DFT results

Compound & Case & Functional & Remark & Result \\
\hline
overlayer of NO on Al-terminated Al3Ti(110) & supercell area of 1.4 nm² & r²SCAN+rVV10//rev-vdW-DF2 & not checked against measurements; the surface itself rearranges; at best metastable in rev-vdW-DF2 & integral adsorption energy per adsorbate at 2.9 nm⁻² (negative if bound) -3.00 eV; integral adsorption energy per adsorbate at 5.7 nm⁻² (negative if bound) -2.72 eV \\
NH3 on Mo(110) & supercell area of 1.12 nm² & rev-vdW-DF2 & - & integral adsorption energy per adsorbate at 0.9 nm⁻² (negative if bound) -1.12 eV; integral adsorption energy per adsorbate at 3.6 nm⁻² (negative if bound) -0.98 eV; integral adsorption energy per adsorbate at 5.3 nm⁻² (negative if bound) -0.83 eV; integral adsorption energy per adsorbate at 7.1 nm⁻² (negative if bound) -0.71 eV \\
overlayer of PF3 on Si-terminated Mo5Si3(110) & supercell area of 1.01 nm² & rev-vdW-DF2 & not checked against measurements & integral adsorption energy per adsorbate at 1.0 nm⁻² (negative if bound) -1.23 eV; integral adsorption energy per adsorbate at 2.0 nm⁻² (negative if bound) -1.23 eV; integral adsorption energy per adsorbate at 3.0 nm⁻² (negative if bound) -1.23 eV; integral adsorption energy per adsorbate at 4.0 nm⁻² (negative if bound) -0.96 eV \\
surface-bound CO on the mixed Al/Ni-terminated (110) plane of NiAl & supercell area of 0.94 nm² & optB88-vdW//rev-vdW-DF2 & not checked against measurements; a forced packing, past saturation & integral adsorption energy per adsorbate at 14.9 nm⁻² (negative if bound) -0.58 eV; integral adsorption energy per adsorbate at 17.0 nm⁻² (negative if bound) -0.31 eV \\
an adlayer of NO on N/Ti-terminated TiN(100) & 1.07 nm² cell & optB88-vdW//rev-vdW-DF2 & not checked against measurements; a forced packing, past saturation & integral adsorption energy per adsorbate at 17.7 nm⁻² (negative if bound) -1.19 eV \\
1,5-cyclooctadiene (cod) adlayer on Ir(111) & 1.61 nm² cell, cod: 1,5-cyclooctadiene & rev-vdW-DF2 & not checked against measurements; a forced packing, past saturation & integral adsorption energy per adsorbate at 3.7 nm⁻² (negative if bound) -1.23 eV; integral adsorption energy per adsorbate at 4.3 nm⁻² (negative if bound) -0.45 eV; integral adsorption energy per adsorbate at 5.0 nm⁻² (negative if bound) 1.15 eV \\
PF3 adlayer/β-Mo2N(001) (Mo/N-terminated) & supercell area of 1.08 nm² & RPBE//rev-vdW-DF2 & not checked against measurements; at best metastable in rev-vdW-DF2 & integral adsorption energy per adsorbate at 0.9 nm⁻² (negative if bound) -0.86 eV; integral adsorption energy per adsorbate at 3.7 nm⁻² (negative if bound) -0.71 eV; integral adsorption energy per adsorbate at 4.6 nm⁻² (negative if bound) -0.55 eV \\
overlayer of AlF on Al-terminated Al3Ta(110) & supercell area of 1.4 nm² & RPBE//rev-vdW-DF2 & not checked against measurements & integral adsorption energy per adsorbate at 0.7 nm⁻² (negative if bound) -1.17 eV; integral adsorption energy per adsorbate at 10.8 nm⁻² (negative if bound) -1.47 eV \\
adlayer of cod on Al-terminated θ-CuAl2(001) & 1.83 nm² cell, cod: 1,5-cyclooctadiene & optB88-vdW//rev-vdW-DF2 & not checked against measurements & integral adsorption energy per adsorbate at 0.5 nm⁻² (negative if bound) -1.35 eV; integral adsorption energy per adsorbate at 1.1 nm⁻² (negative if bound) -1.41 eV; integral adsorption energy per adsorbate at 1.6 nm⁻² (negative if bound) -1.45 eV; integral adsorption energy per adsorbate at 2.2 nm⁻² (negative if bound) -1.46 eV; integral adsorption energy per adsorbate at 2.7 nm⁻² (negative if bound) -1.48 eV; integral adsorption energy per adsorbate at 3.3 nm⁻² (negative if bound) -1.34 eV \\
layer of surface-bound CO on a (110) slab of tetragonal MoSi2 terminated by both Mo and Si atoms & supercell area of 1.25 nm² & optB88-vdW//rev-vdW-DF2 & not checked against measurements & integral adsorption energy per adsorbate at 0.8 nm⁻² (negative if bound) -1.99 eV; integral adsorption energy per adsorbate at 2.4 nm⁻² (negative if bound) -2.01 eV; integral adsorption energy per adsorbate at 5.6 nm⁻² (negative if bound) -2.04 eV; integral adsorption energy per adsorbate at 6.4 nm⁻² (negative if bound) -1.86 eV; integral adsorption energy per adsorbate at 8.0 nm⁻² (negative if bound) -1.56 eV; integral adsorption energy per adsorbate at 11.2 nm⁻² (negative if bound) -1.17 eV \\
surface-bound NO on the mixed Hf/N-terminated (100) plane of HfN & supercell area of 1.03 nm² & r²SCAN+rVV10//rev-vdW-DF2 & not checked against measurements; the surface itself rearranges; at best metastable in rev-vdW-DF2; a structure isn't fully relaxed; may be far too high, as forms that rebuild the surface were set aside & integral adsorption energy per adsorbate at 7.8 nm⁻² (negative if bound) -2.87 eV \\
an adlayer of chd on Ru/Si-terminated CsCl-type RuSi(110) & 1.7 nm² cell, chd: 1,3-cyclohexadiene & r²SCAN+rVV10//rev-vdW-DF2 & not checked against measurements & integral adsorption energy per adsorbate at 0.6 nm⁻² (negative if bound) -1.63 eV; integral adsorption energy per adsorbate at 1.2 nm⁻² (negative if bound) -1.56 eV; integral adsorption energy per adsorbate at 1.8 nm⁻² (negative if bound) -1.41 eV; integral adsorption energy per adsorbate at 2.4 nm⁻² (negative if bound) -1.24 eV \\